DFT results

Sr5Sn2As6 (Pbam) by r2SCAN => net magnetization 0.00 μB per atom
cubic Gd4Mg3Ag9 (Pm-3m) by PBE => net magnetization 0.95 μB per atom